Simulation summary

The (0001) surface of BaTiRuO6 in P312 (ending in half a plane of Ba over 3 O) was studied in r2SCAN, where its moment within spheres of topmost atoms (Ru) equals 0.97 μB.